- a C dangling bond (backed by three C, a C on a Si site of the top layer) with added NH2 near the interface of SiO2 on the polar faces of 4H-SiC (model 4), 1.1 Å into the 4H-SiC from interface 1, the Si face, (0001), of 4H-SiC against SiO2: HISS (remark: one site in one model; the site was built around H, so may be tight; a lower structure may be missing; the defect moves or rebonds away from this site; its depth differs with its charge; not checked against measurements) E_bind (>0 = bound) relative to free NH2•, charge +1 before and after 2.59 eV, binding energy (positive if bound) relative to a free NH2 radical (Fermi level at the VBM of 4H-SiC) 2.59 eV
- NH2-treated Ga dangling bond (N3 back-bonded) near the SiO2/GaN interface on the polar faces, 0.6 Å into the GaN from interface 1, the Ga face, (0001), of GaN against SiO2: HSE (remark: one site in one model; the site was built around H, so may be tight; a lower structure may be missing; the passivant also bonds to other atoms; its depth differs with its charge; not checked against measurements) E_bind (>0 = bound) relative to free NH2•, charge +1 before and after 1.01 eV, E_bind (>0 = bound) relative to free NH2•, charge 0 before and after 3.73 eV, binding energy of NH2 (positive for bound) referenced to the free NH2 radical, E_F at the valence-band maximum of GaN 2.13 eV, energy to remove the bound NH2 as a free radical, with E_F at mid-gap of GaN 2.41 eV, NH2 dissociation energy to the free NH2 radical, Fermi level at the conduction-band edge of GaN 3.73 eV